Mn3O5(OH) (No. 8)
functional: r2SCAN+U+rVV10
density: 4.75 g/cm³
energy above competing phases: 21 meV/atom

CdSnSeCl2 (No. 63)
functional: G₀W₀@r2SCAN
calculated excess of the least direct gap over the band gap by G0W0, before the exciton: 0.03 eV